First-principles data

Calculations on Si3GeS8 (space group P1) with HSE06+D3(BJ) yield a formation energy of -0.77 eV atom⁻¹.